Relaxed structures from a DFT study of Mg at the Σ7 (111) twist grain boundary in fcc Cu

They can include metastable forms and reference structures, such as a clean host or a free molecule. Learned potentials proposed many of the starting structures, and made any amorphous part.

A slab (Cu272Mg), relaxed in r2SCAN with the first 42 atoms held:
273
Lattice="10.0342 5.7932 0 -10.0342 5.7932 0 0 0 37.83" pbc="T T F"
Cu -1.196 1.985 16.758
Cu 1.238 2.7 16.771
Cu -3.12 3.577 16.845
Cu 3.57 3.576 16.845
Cu -7.377 4.401 16.824
Cu -0.688 4.401 16.824
Cu 6.002 4.401 16.824
Cu -5.055 5.263 16.818
Cu 1.634 5.263 16.818
Cu 8.324 5.262 16.818
Cu -9.389 6.02 16.764
Cu -2.7 6.02 16.764
Cu 3.989 6.02 16.764
Cu -6.956 6.858 16.823
Cu -0.267 6.858 16.823
Cu 6.422 6.858 16.823
Cu -4.541 7.778 16.758
Cu 2.148 7.778 16.758
Cu -2.107 8.493 16.771
Cu 4.583 8.493 16.771
Cu 0.225 9.37 16.845
Cu -6.488 5.548 18.933
Cu 0.201 5.548 18.933
Cu 6.891 5.547 18.933
Cu -1.233 1.346 19.019
Cu -3.642 2.269 18.954
Cu 3.047 2.269 18.954
Cu 0.613 3.101 19.006
Cu -1.733 3.868 18.957
Cu 4.956 3.868 18.957
Cu -4.057 4.72 18.957
Cu 2.633 4.72 18.957
Cu -8.827 6.426 19.011
Cu -2.138 6.426 19.011
Cu 4.552 6.426 19.011
Cu -4.577 7.139 19.019
Cu 2.112 7.139 19.019
Cu -0.297 8.062 18.954
Cu -2.732 8.894 19.006
Cu 3.957 8.894 19.006
Cu 1.612 9.661 18.957
Cu -0.712 10.513 18.957
Cu 0.212 1.638 6.511
Cu -4.089 2.466 6.512
Cu 2.601 2.466 6.512
Cu -1.7 3.293 6.512
Cu 4.99 3.293 6.512
Cu -6 4.121 6.513
Cu 0.69 4.121 6.512
Cu -3.611 4.949 6.512
Cu 3.079 4.949 6.512
Cu -7.911 5.776 6.512
Cu -1.221 5.776 6.512
Cu 5.468 5.776 6.512
Cu -5.522 6.604 6.512
Cu 1.167 6.604 6.512
Cu 7.857 6.604 6.512
Cu -3.133 7.431 6.511
Cu 3.557 7.431 6.511
Cu -0.744 8.259 6.512
Cu 1.645 9.087 6.512
Cu -2.655 9.915 6.512
Cu -0.266 10.742 6.512
Cu -0.744 0.533 8.554
Cu 1.645 1.361 8.554
Cu -2.656 2.188 8.555
Cu -0.266 3.015 8.554
Cu -4.566 3.844 8.555
Cu 2.123 3.844 8.555
Cu -2.177 4.67 8.555
Cu 4.512 4.67 8.556
Cu -6.478 5.499 8.556
Cu 0.212 5.498 8.556
Cu 6.901 5.498 8.556
Cu -4.089 6.326 8.554
Cu 2.601 6.326 8.554
Cu -1.7 7.154 8.554
Cu 4.99 7.154 8.554
Cu -6.001 7.982 8.555
Cu 0.689 7.981 8.556
Cu -3.611 8.809 8.554
Cu 3.079 8.809 8.554
Cu -1.221 9.637 8.555
Cu 1.167 10.463 8.555
Cu -1.22 1.91 10.61
Cu 1.17 2.739 10.61
Cu -3.131 3.566 10.614
Cu 3.559 3.566 10.614
Cu -7.43 4.392 10.612
Cu -0.741 4.392 10.612
Cu 5.949 4.392 10.612
Cu -5.041 5.223 10.611
Cu 1.648 5.222 10.611
Cu 8.338 5.222 10.612
Cu -9.342 6.048 10.609
Cu -2.653 6.048 10.609
Cu 4.037 6.048 10.61
Cu -6.955 6.877 10.612
Cu -0.265 6.876 10.612
Cu 6.424 6.876 10.612
Cu -4.564 7.704 10.609
Cu 2.125 7.704 10.61
Cu -2.175 8.532 10.61
Cu 4.515 8.533 10.61
Cu 0.214 9.359 10.613
Cu 0.218 1.64 12.667
Cu -4.085 2.47 12.677
Cu 2.605 2.47 12.678
Cu -1.693 3.292 12.677
Cu 4.996 3.292 12.676
Cu -5.989 4.126 12.674
Cu 0.701 4.126 12.673
Cu -3.601 4.951 12.677
Cu 3.088 4.951 12.677
Cu -7.905 5.773 12.674
Cu -1.215 5.773 12.674
Cu 5.474 5.773 12.674
Cu -5.52 6.608 12.673
Cu 1.17 6.608 12.673
Cu 7.859 6.608 12.673
Cu -3.126 7.433 12.667
Cu 3.563 7.433 12.667
Cu -0.74 8.263 12.677
Cu 1.652 9.085 12.677
Cu -2.644 9.919 12.674
Cu -0.257 10.744 12.677
Cu -0.743 0.544 14.724
Cu 1.655 1.351 14.727
Cu -2.658 2.194 14.746
Cu -0.241 3.026 14.724
Cu -4.547 3.858 14.749
Cu 2.142 3.859 14.749
Cu -2.159 4.66 14.746
Cu 4.53 4.66 14.746
Cu -6.468 5.504 14.738
Cu 0.222 5.504 14.738
Cu 6.912 5.504 14.738
Cu -4.088 6.337 14.724
Cu 2.602 6.337 14.724
Cu -1.69 7.144 14.726
Cu 5 7.144 14.726
Cu -6.003 7.988 14.746
Cu 0.686 7.988 14.746
Cu -3.586 8.82 14.724
Cu 3.104 8.819 14.724
Cu -1.202 9.652 14.749
Cu 1.185 10.453 14.746
Cu -3.145 3.609 21.04
Cu 3.544 3.61 21.042
Cu -5.528 4.453 21.031
Cu 1.161 4.451 21.032
Cu -7.916 5.257 21.031
Cu -1.226 5.255 21.029
Cu 5.462 5.256 21.03
Cu -6.029 6.92 21.035
Cu 0.661 6.919 21.034
Cu 7.349 6.919 21.033
Cu 0.199 9.403 21.04
Cu -2.184 10.245 21.031
Cu -0.267 0.295 21.054
Cu 1.63 1.971 21.054
Cu -0.767 2.777 21.052
Cu -3.611 6.088 21.054
Cu 3.078 6.088 21.054
Cu -1.715 7.764 21.052
Cu 4.975 7.764 21.052
Cu -4.112 8.57 21.053
Cu 2.578 8.571 21.052
Cu 0.196 1.674 23.115
Cu -2.197 2.499 23.106
Cu -4.582 3.335 23.106
Cu 2.108 3.334 23.111
Cu -6.968 4.158 23.103
Cu -0.279 4.155 23.104
Cu 6.409 4.157 23.103
Cu -2.666 4.981 23.106
Cu 4.022 4.982 23.108
Cu -5.06 5.815 23.106
Cu 1.629 5.814 23.104
Cu 8.318 5.815 23.103
Cu -7.451 6.639 23.107
Cu -0.762 6.637 23.102
Cu 5.926 6.639 23.102
Cu -3.15 7.468 23.113
Cu 3.54 7.468 23.112
Cu -5.543 8.293 23.111
Cu 1.148 8.294 23.105
Cu -1.238 9.128 23.105
Cu 0.678 10.777 23.107
Cu -1.241 1.394 25.173
Cu -3.63 2.221 25.171
Cu 3.06 2.222 25.182
Cu 0.674 3.048 25.178
Cu -1.716 3.874 25.17
Cu 4.971 3.876 25.176
Cu -4.104 4.705 25.171
Cu 2.585 4.704 25.176
Cu -6.494 5.534 25.174
Cu 0.195 5.53 25.168
Cu 6.882 5.533 25.168
Cu -8.883 6.361 25.178
Cu -2.195 6.359 25.17
Cu 4.494 6.36 25.173
Cu -4.587 7.187 25.178
Cu 2.105 7.187 25.17
Cu -0.285 8.015 25.166
Cu -2.674 8.844 25.172
Cu 4.018 8.844 25.172
Cu 1.63 9.671 25.17
Cu -0.761 10.499 25.169
Cu -0.288 0.288 27.236
Cu -0.766 2.769 27.237
Cu -3.155 3.597 27.236
Cu -5.543 4.426 27.235
Cu 1.147 4.422 27.239
Cu -7.931 5.256 27.239
Cu -1.245 5.253 27.232
Cu 5.445 5.253 27.235
Cu -3.633 6.08 27.235
Cu 3.057 6.08 27.236
Cu 0.666 6.907 27.23
Cu 7.356 6.908 27.237
Cu -1.722 7.736 27.231
Cu 4.968 7.736 27.238
Cu -4.114 8.563 27.241
Cu 2.58 8.562 27.233
Cu 0.191 9.391 27.229
Cu -2.199 10.22 27.232
Cu 1.625 1.943 27.253
Cu 3.533 3.595 27.252
Cu -6.024 6.91 27.253
Cu 0.194 1.661 29.298
Cu -2.197 2.49 29.296
Cu -4.589 3.315 29.296
Cu 2.108 3.309 29.331
Cu -6.978 4.138 29.287
Cu -0.29 4.147 29.287
Cu 6.408 4.144 29.287
Cu -2.679 4.973 29.293
Cu 4.013 4.968 29.297
Cu -5.067 5.8 29.297
Cu 1.621 5.8 29.286
Cu 8.318 5.8 29.293
Cu -7.451 6.634 29.332
Cu -0.765 6.627 29.289
Cu 5.926 6.624 29.296
Cu 3.535 7.449 29.294
Cu -3.151 7.456 29.287
Cu -5.552 8.279 29.332
Cu 1.146 8.28 29.288
Cu -1.241 9.108 29.288
Cu 0.669 10.76 29.286
Cu -1.249 1.385 31.343
Cu -3.63 2.21 31.34
Cu 0.622 3.055 31.332
Cu -1.734 3.872 31.338
Cu 5.011 3.9 31.332
Cu -4.105 4.685 31.342
Cu 2.577 4.745 31.332
Cu -6.486 5.469 31.332
Cu 0.193 5.527 31.334
Cu 6.896 5.531 31.338
Cu -8.928 6.317 31.332
Cu -2.179 6.343 31.336
Cu 4.499 6.354 31.342
Cu -4.537 7.154 31.332
Cu 2.1 7.194 31.336
Cu -0.285 8.003 31.334
Cu -2.668 8.829 31.335
Cu 4.018 8.814 31.338
Cu 1.621 9.655 31.334
Cu -0.776 10.474 31.335
Mg 3.06 2.209 31.886

A slab (Cu272Mg), relaxed in r2SCAN with the first 42 atoms held:
273
Lattice="10.0342 5.7932 0 -10.0342 5.7932 0 0 0 37.83" pbc="T T F"
Cu -1.196 1.985 16.758
Cu 1.238 2.7 16.771
Cu -3.12 3.577 16.845
Cu 3.57 3.576 16.845
Cu -7.377 4.401 16.824
Cu -0.688 4.401 16.824
Cu 6.002 4.401 16.824
Cu -5.055 5.263 16.818
Cu 1.634 5.263 16.818
Cu 8.324 5.262 16.818
Cu -9.389 6.02 16.764
Cu -2.7 6.02 16.764
Cu 3.989 6.02 16.764
Cu -6.956 6.858 16.823
Cu -0.267 6.858 16.823
Cu 6.422 6.858 16.823
Cu -4.541 7.778 16.758
Cu 2.148 7.778 16.758
Cu -2.107 8.493 16.771
Cu 4.583 8.493 16.771
Cu 0.225 9.37 16.845
Cu -6.488 5.548 18.933
Cu 0.201 5.548 18.933
Cu 6.891 5.547 18.933
Cu -1.233 1.346 19.019
Cu -3.642 2.269 18.954
Cu 3.047 2.269 18.954
Cu 0.613 3.101 19.006
Cu -1.733 3.868 18.957
Cu 4.956 3.868 18.957
Cu -4.057 4.72 18.957
Cu 2.633 4.72 18.957
Cu -8.827 6.426 19.011
Cu -2.138 6.426 19.011
Cu 4.552 6.426 19.011
Cu -4.577 7.139 19.019
Cu 2.112 7.139 19.019
Cu -0.297 8.062 18.954
Cu -2.732 8.894 19.006
Cu 3.957 8.894 19.006
Cu 1.612 9.661 18.957
Cu -0.712 10.513 18.957
Cu 0.213 1.638 6.506
Cu -4.088 2.466 6.508
Cu 2.602 2.466 6.508
Cu -1.699 3.293 6.507
Cu 4.991 3.293 6.508
Cu -5.999 4.121 6.508
Cu 0.691 4.121 6.508
Cu -3.61 4.948 6.508
Cu 3.08 4.948 6.507
Cu -7.91 5.776 6.508
Cu -1.221 5.776 6.508
Cu 5.469 5.776 6.508
Cu -5.521 6.603 6.508
Cu 1.168 6.603 6.508
Cu 7.858 6.603 6.508
Cu -3.132 7.431 6.507
Cu 3.558 7.431 6.507
Cu -0.743 8.259 6.508
Cu 1.646 9.086 6.508
Cu -2.654 9.914 6.508
Cu -0.265 10.741 6.508
Cu -0.743 0.532 8.55
Cu 1.646 1.36 8.551
Cu -2.655 2.188 8.552
Cu -0.265 3.015 8.55
Cu -4.565 3.843 8.552
Cu 2.124 3.843 8.552
Cu -2.176 4.67 8.552
Cu 4.513 4.67 8.552
Cu -6.477 5.498 8.552
Cu 0.212 5.498 8.552
Cu 6.902 5.498 8.552
Cu -4.088 6.326 8.55
Cu 2.602 6.326 8.55
Cu -1.699 7.153 8.551
Cu 4.991 7.153 8.551
Cu -6 7.981 8.552
Cu 0.69 7.981 8.552
Cu -3.61 8.808 8.55
Cu 3.079 8.808 8.551
Cu -1.22 9.636 8.552
Cu 1.168 10.463 8.552
Cu -1.219 1.91 10.607
Cu 1.171 2.739 10.607
Cu -3.13 3.565 10.611
Cu 3.559 3.565 10.611
Cu -7.429 4.392 10.609
Cu -0.74 4.392 10.609
Cu 5.949 4.392 10.609
Cu -5.04 5.222 10.609
Cu 1.649 5.222 10.609
Cu 8.339 5.222 10.609
Cu -9.341 6.047 10.607
Cu -2.652 6.048 10.607
Cu 4.038 6.048 10.607
Cu -6.954 6.876 10.609
Cu -0.264 6.876 10.609
Cu 6.425 6.876 10.609
Cu -4.564 7.703 10.607
Cu 2.126 7.703 10.607
Cu -2.174 8.532 10.607
Cu 4.516 8.532 10.607
Cu 0.215 9.358 10.611
Cu 0.219 1.64 12.665
Cu -4.084 2.469 12.676
Cu 2.605 2.469 12.676
Cu -1.693 3.292 12.675
Cu 4.997 3.292 12.675
Cu -5.988 4.125 12.672
Cu 0.701 4.126 12.672
Cu -3.601 4.95 12.675
Cu 3.089 4.95 12.675
Cu -7.904 5.773 12.672
Cu -1.215 5.773 12.672
Cu 5.475 5.773 12.672
Cu -5.519 6.608 12.672
Cu 1.17 6.608 12.672
Cu 7.86 6.608 12.672
Cu -3.126 7.433 12.666
Cu 3.564 7.433 12.665
Cu -0.739 8.262 12.676
Cu 1.652 9.085 12.675
Cu -2.643 9.919 12.672
Cu -0.256 10.743 12.675
Cu -0.743 0.543 14.723
Cu 1.655 1.351 14.726
Cu -2.658 2.194 14.745
Cu -0.241 3.026 14.724
Cu -4.547 3.858 14.748
Cu 2.142 3.858 14.748
Cu -2.159 4.66 14.745
Cu 4.53 4.66 14.745
Cu -6.467 5.504 14.737
Cu 0.222 5.504 14.737
Cu 6.911 5.504 14.737
Cu -4.087 6.337 14.723
Cu 2.602 6.336 14.723
Cu -1.69 7.144 14.726
Cu 5 7.144 14.726
Cu -6.003 7.987 14.745
Cu 0.686 7.987 14.745
Cu -3.585 8.819 14.724
Cu 3.104 8.819 14.724
Cu -1.202 9.652 14.748
Cu 1.186 10.453 14.745
Cu -3.145 3.609 21.039
Cu 3.544 3.61 21.042
Cu -5.527 4.454 21.03
Cu 1.162 4.452 21.033
Cu -7.916 5.257 21.03
Cu -1.226 5.256 21.03
Cu 5.462 5.256 21.03
Cu -6.029 6.92 21.035
Cu 0.661 6.919 21.035
Cu 7.35 6.919 21.034
Cu 0.2 9.404 21.04
Cu -2.184 10.246 21.031
Cu -0.267 0.296 21.055
Cu 1.63 1.971 21.055
Cu -0.766 2.777 21.054
Cu -3.611 6.088 21.055
Cu 3.078 6.088 21.056
Cu -1.714 7.764 21.053
Cu 4.974 7.765 21.052
Cu -4.112 8.57 21.053
Cu 2.577 8.571 21.053
Cu 0.196 1.675 23.118
Cu -2.196 2.498 23.109
Cu -4.582 3.336 23.106
Cu 2.108 3.335 23.112
Cu -6.965 4.16 23.099
Cu -0.278 4.157 23.107
Cu 6.41 4.157 23.103
Cu -2.666 4.979 23.103
Cu 4.023 4.982 23.111
Cu -5.059 5.817 23.106
Cu 1.629 5.816 23.109
Cu 8.318 5.816 23.105
Cu -7.452 6.64 23.108
Cu -0.761 6.638 23.104
Cu 5.924 6.641 23.1
Cu -3.148 7.468 23.114
Cu 3.539 7.469 23.115
Cu -5.541 8.294 23.112
Cu 1.148 8.294 23.108
Cu -1.237 9.129 23.107
Cu 0.679 10.778 23.108
Cu -1.239 1.391 25.181
Cu -3.631 2.222 25.171
Cu 3.061 2.223 25.178
Cu 0.674 3.05 25.181
Cu -1.714 3.872 25.174
Cu 4.975 3.877 25.18
Cu -4.104 4.705 25.171
Cu 2.584 4.707 25.179
Cu -6.491 5.537 25.172
Cu 0.195 5.534 25.178
Cu 6.877 5.54 25.161
Cu -8.884 6.359 25.182
Cu -2.196 6.35 25.164
Cu 4.491 6.362 25.176
Cu -4.58 7.191 25.181
Cu 2.102 7.19 25.181
Cu -0.284 8.015 25.171
Cu -2.672 8.845 25.173
Cu 4.019 8.846 25.173
Cu 1.639 9.674 25.162
Cu -0.76 10.501 25.171
Cu 1.625 1.942 27.247
Cu -0.764 2.765 27.245
Cu -3.155 3.597 27.237
Cu 3.536 3.6 27.246
Cu -5.541 4.427 27.238
Cu 1.145 4.427 27.246
Cu -1.245 5.243 27.241
Cu -7.921 5.257 27.241
Cu 5.438 5.261 27.241
Cu -3.636 6.075 27.241
Cu 3.051 6.084 27.245
Cu -6.017 6.913 27.244
Cu 7.353 6.916 27.239
Cu -1.73 7.713 27.22
Cu 4.968 7.739 27.239
Cu 2.588 8.565 27.241
Cu 0.216 9.396 27.218
Cu -2.216 10.24 27.219
Cu -0.288 0.279 27.257
Cu 0.66 6.915 27.257
Cu -4.101 8.568 27.258
Cu 0.198 1.669 29.313
Cu -2.201 2.509 29.304
Cu -4.587 3.317 29.301
Cu 2.103 3.317 29.311
Cu -6.971 4.14 29.304
Cu -0.282 4.128 29.308
Cu 6.356 4.161 29.316
Cu -2.681 4.97 29.304
Cu 3.998 4.976 29.308
Cu -5.08 5.787 29.305
Cu 1.628 5.79 29.312
Cu 8.311 5.852 29.315
Cu -7.441 6.639 29.308
Cu -0.755 6.579 29.316
Cu 5.926 6.633 29.304
Cu -3.195 7.427 29.317
Cu 3.555 7.448 29.305
Cu -5.552 8.284 29.312
Cu 1.192 8.259 29.316
Cu 0.708 10.797 29.315
Mg -1.242 9.111 29.362
Cu -3.627 2.212 31.348
Cu -4.109 4.695 31.348
Cu 6.895 5.512 31.347
Cu -2.193 6.365 31.348
Cu 4.016 8.83 31.348
Cu 1.612 9.654 31.347
Cu -1.238 1.403 31.359
Cu 3.057 2.211 31.363
Cu 0.673 3.042 31.363
Cu -1.719 3.877 31.353
Cu 4.959 3.865 31.362
Cu 2.584 4.691 31.363
Cu -6.504 5.516 31.353
Cu 0.201 5.511 31.362
Cu 4.503 6.345 31.353
Cu -8.88 6.361 31.362
Cu -4.603 7.169 31.36
Cu 2.12 7.166 31.359
Cu -0.264 7.98 31.451
Cu -2.704 8.826 31.452
Cu -0.752 10.517 31.451

A slab (Cu273Mg), relaxed in r2SCAN with the first 42 atoms held:
274
Lattice="10.0342 5.7932 0 -10.0342 5.7932 0 0 0 37.83" pbc="T T F"
Cu -1.196 1.985 16.758
Cu 1.238 2.7 16.771
Cu -3.12 3.577 16.845
Cu 3.57 3.576 16.845
Cu -7.377 4.401 16.824
Cu -0.688 4.401 16.824
Cu 6.002 4.401 16.824
Cu -5.055 5.263 16.818
Cu 1.634 5.263 16.818
Cu 8.324 5.262 16.818
Cu -9.389 6.02 16.764
Cu -2.7 6.02 16.764
Cu 3.989 6.02 16.764
Cu -6.956 6.858 16.823
Cu -0.267 6.858 16.823
Cu 6.422 6.858 16.823
Cu -4.541 7.778 16.758
Cu 2.148 7.778 16.758
Cu -2.107 8.493 16.771
Cu 4.583 8.493 16.771
Cu 0.225 9.37 16.845
Cu -6.488 5.548 18.933
Cu 0.201 5.548 18.933
Cu 6.891 5.547 18.933
Cu -1.233 1.346 19.019
Cu -3.642 2.269 18.954
Cu 3.047 2.269 18.954
Cu 0.613 3.101 19.006
Cu -1.733 3.868 18.957
Cu 4.956 3.868 18.957
Cu -4.057 4.72 18.957
Cu 2.633 4.72 18.957
Cu -8.827 6.426 19.011
Cu -2.138 6.426 19.011
Cu 4.552 6.426 19.011
Cu -4.577 7.139 19.019
Cu 2.112 7.139 19.019
Cu -0.297 8.062 18.954
Cu -2.732 8.894 19.006
Cu 3.957 8.894 19.006
Cu 1.612 9.661 18.957
Cu -0.712 10.513 18.957
Cu 0.217 1.64 6.51
Cu -4.084 2.468 6.511
Cu 2.606 2.468 6.511
Cu -1.695 3.295 6.511
Cu 4.995 3.295 6.511
Cu -5.995 4.123 6.511
Cu 0.695 4.123 6.511
Cu -3.606 4.95 6.511
Cu 3.083 4.95 6.51
Cu -7.906 5.778 6.511
Cu -1.217 5.778 6.511
Cu 5.473 5.778 6.511
Cu -5.518 6.605 6.511
Cu 1.172 6.606 6.511
Cu 7.861 6.605 6.511
Cu -3.128 7.433 6.51
Cu 3.561 7.433 6.51
Cu -0.739 8.261 6.511
Cu 1.65 9.088 6.51
Cu -2.65 9.916 6.511
Cu -0.261 10.743 6.51
Cu -0.739 0.534 8.552
Cu 1.65 1.362 8.553
Cu -2.652 2.19 8.554
Cu -0.262 3.017 8.553
Cu -4.562 3.845 8.554
Cu 2.128 3.845 8.554
Cu -2.173 4.672 8.554
Cu 4.516 4.672 8.554
Cu -6.474 5.5 8.555
Cu 0.216 5.5 8.554
Cu 6.905 5.5 8.554
Cu -4.084 6.328 8.553
Cu 2.605 6.328 8.552
Cu -1.695 7.155 8.553
Cu 4.994 7.155 8.552
Cu -5.996 7.983 8.554
Cu 0.693 7.983 8.554
Cu -3.607 8.81 8.553
Cu 3.083 8.81 8.552
Cu -1.217 9.639 8.554
Cu 1.172 10.465 8.554
Cu -1.216 1.912 10.608
Cu 1.174 2.74 10.609
Cu -3.127 3.567 10.612
Cu 3.563 3.567 10.612
Cu -7.426 4.393 10.611
Cu -0.737 4.393 10.611
Cu 5.953 4.393 10.611
Cu -5.037 5.223 10.611
Cu 1.653 5.223 10.61
Cu 8.342 5.223 10.61
Cu -9.338 6.049 10.608
Cu -2.648 6.049 10.609
Cu 4.041 6.049 10.608
Cu -6.951 6.878 10.611
Cu -0.261 6.878 10.611
Cu 6.428 6.878 10.611
Cu -4.561 7.705 10.608
Cu 2.129 7.705 10.608
Cu -2.171 8.533 10.609
Cu 4.519 8.533 10.609
Cu 0.218 9.36 10.612
Cu 0.221 1.641 12.666
Cu -4.082 2.471 12.677
Cu 2.608 2.47 12.677
Cu -1.69 3.293 12.675
Cu 4.999 3.293 12.676
Cu -5.986 4.127 12.673
Cu 0.704 4.127 12.673
Cu -3.598 4.951 12.676
Cu 3.091 4.952 12.676
Cu -7.902 5.774 12.673
Cu -1.213 5.774 12.673
Cu 5.477 5.774 12.673
Cu -5.517 6.609 12.673
Cu 1.173 6.609 12.672
Cu 7.862 6.609 12.673
Cu -3.123 7.434 12.667
Cu 3.566 7.434 12.666
Cu -0.737 8.264 12.677
Cu 1.655 9.086 12.675
Cu -2.641 9.92 12.673
Cu -0.254 10.745 12.676
Cu -0.741 0.544 14.724
Cu 1.656 1.352 14.726
Cu -2.657 2.195 14.746
Cu -0.239 3.027 14.724
Cu -4.546 3.859 14.748
Cu 2.144 3.859 14.748
Cu -2.158 4.66 14.746
Cu 4.532 4.661 14.746
Cu -6.466 5.504 14.738
Cu 0.223 5.505 14.738
Cu 6.913 5.505 14.738
Cu -4.086 6.337 14.723
Cu 2.603 6.337 14.724
Cu -1.689 7.145 14.726
Cu 5.001 7.145 14.726
Cu -6.001 7.988 14.746
Cu 0.688 7.988 14.745
Cu -3.584 8.82 14.724
Cu 3.105 8.82 14.724
Cu -1.201 9.652 14.748
Cu 1.187 10.453 14.746
Cu -3.145 3.612 21.042
Cu 3.545 3.612 21.039
Cu -5.528 4.454 21.03
Cu 1.161 4.455 21.031
Cu -7.916 5.257 21.028
Cu -1.227 5.259 21.032
Cu 5.463 5.258 21.032
Cu -6.028 6.921 21.032
Cu 0.661 6.92 21.035
Cu 7.35 6.921 21.036
Cu 0.199 9.404 21.04
Cu -2.183 10.247 21.033
Cu -0.267 0.296 21.053
Cu 1.63 1.973 21.051
Cu -0.768 2.779 21.053
Cu -3.61 6.09 21.054
Cu 3.078 6.09 21.056
Cu -1.713 7.766 21.054
Cu 4.975 7.765 21.055
Cu -4.11 8.573 21.053
Cu 2.578 8.57 21.053
Cu 0.196 1.679 23.11
Cu -2.196 2.503 23.111
Cu -4.582 3.338 23.11
Cu 2.108 3.339 23.104
Cu -6.967 4.158 23.1
Cu -0.279 4.162 23.103
Cu 6.412 4.16 23.107
Cu -2.666 4.986 23.111
Cu 4.024 4.985 23.109
Cu -5.059 5.819 23.101
Cu 1.63 5.818 23.108
Cu 8.32 5.819 23.107
Cu -7.451 6.642 23.097
Cu -0.761 6.642 23.11
Cu 5.928 6.641 23.108
Cu -3.146 7.472 23.113
Cu 3.541 7.47 23.117
Cu -5.54 8.297 23.104
Cu 1.148 8.294 23.107
Cu -1.235 9.131 23.111
Cu 0.679 10.778 23.104
Cu -1.238 1.4 25.177
Cu -3.629 2.227 25.177
Cu 3.062 2.227 25.162
Cu 0.672 3.057 25.169
Cu -1.715 3.881 25.177
Cu 4.976 3.879 25.175
Cu -4.105 4.712 25.175
Cu 2.585 4.709 25.175
Cu -6.494 5.536 25.16
Cu 0.195 5.536 25.177
Cu 6.886 5.537 25.175
Cu -8.884 6.364 25.164
Cu -2.194 6.365 25.181
Cu 4.496 6.362 25.179
Cu -4.58 7.193 25.169
Cu 2.106 7.191 25.179
Cu -0.282 8.019 25.179
Cu -2.67 8.848 25.179
Cu 4.017 8.848 25.176
Cu 1.629 9.67 25.167
Cu -0.758 10.504 25.176
Cu -0.283 0.294 27.238
Cu 1.623 1.951 27.22
Cu -0.764 2.778 27.243
Cu -3.155 3.605 27.243
Cu 3.536 3.6 27.236
Cu -5.545 4.433 27.237
Cu 1.146 4.431 27.242
Cu -7.932 5.254 27.219
Cu -1.242 5.258 27.246
Cu 5.448 5.256 27.242
Cu -3.631 6.088 27.244
Cu 3.058 6.084 27.245
Cu -6.016 6.914 27.218
Cu 0.669 6.913 27.247
Cu 7.36 6.914 27.242
Cu -1.719 7.741 27.248
Cu 4.968 7.742 27.243
Cu -4.106 8.567 27.243
Cu 2.579 8.567 27.243
Cu 0.193 9.395 27.242
Cu -2.195 10.225 27.244
Cu 0.197 1.672 29.293
Cu -2.197 2.496 29.302
Cu -4.59 3.326 29.301
Cu 2.1 3.319 29.291
Cu -6.981 4.15 29.291
Cu -0.281 4.147 29.312
Cu 6.406 4.149 29.302
Cu -2.674 4.977 29.304
Cu 4.014 4.97 29.302
Cu -5.064 5.81 29.292
Cu 1.626 5.804 29.304
Cu 8.322 5.807 29.302
Cu -7.452 6.632 29.253
Cu -0.763 6.632 29.305
Cu 5.927 6.632 29.3
Cu -3.155 7.459 29.313
Cu 3.537 7.458 29.303
Cu -5.538 8.281 29.291
Cu 1.149 8.291 29.312
Cu -1.24 9.115 29.304
Cu 0.676 10.768 29.292
Cu -1.242 1.391 31.347
Cu -3.627 2.216 31.341
Cu 3.071 2.241 31.311
Cu -1.713 3.871 31.346
Cu 4.977 3.874 31.347
Cu -4.101 4.697 31.347
Cu 2.584 4.704 31.347
Cu -6.478 5.507 31.313
Cu 0.196 5.526 31.348
Cu 6.884 5.527 31.341
Cu -8.908 6.35 31.314
Cu -2.195 6.354 31.348
Cu 4.496 6.355 31.342
Cu 2.105 7.185 31.347
Cu -0.282 8.011 31.348
Cu -2.674 8.835 31.347
Cu 4.018 8.833 31.347
Cu -0.764 10.49 31.347
Cu 0.684 3.034 31.375
Cu -4.598 7.178 31.375
Cu 1.632 9.679 31.374
Mg -7.445 6.638 33.37
